Computed values

Q: What does PBEsol + Boltzmann transport with a constant relaxation time give for Rh₇B₃ [P6₃mc] (geometry optimized at the r²SCAN level) (remark: the same calculation in r2SCAN missed its lab check on Hall coefficients for a constant mean free path)?
A: The initial slope dρ_H/dB of the ordinary Hall resistivity for B ∥ a at 295 K (negative if electron-like) is -1.10 ×10⁻¹⁰ m³/C, the weak-field ordinary Hall constant at 295 K for a c-axis field (positive if hole-like) is 3.35 ×10⁻¹⁰ m³/C and the low-field ordinary Hall constant at 295 K, averaged over field directions (positive if hole-like) is 0.380 ×10⁻¹⁰ m³/C.

Task: estimate the r2SCAN + Boltzmann transport with a constant relaxation time result for ScIrGe [Pnma] (crystal structure from r2SCAN, cell edges b, a, c in order of increasing length) (remark: this method missed its lab check on Hall coefficients for a constant mean free path; the mean Hall coefficient's sign depends on the scattering that is assumed).
Answer: initial slope dρ_H/dB of the ordinary Hall resistivity for B ∥ a at 295 K (negative if electron-like) 20.4 ×10⁻¹⁰ m³/C, ordinary Hall coefficient R0 at 295 K in a weak field parallel to b (negative for electron-like carriers) 7.48 ×10⁻¹⁰ m³/C, weak-field ordinary Hall constant at 295 K for a c-axis field (positive if hole-like) -8.37 ×10⁻¹⁰ m³/C and low-field ordinary Hall constant at 295 K, averaged over field directions (positive if hole-like) 6.50 ×10⁻¹⁰ m³/C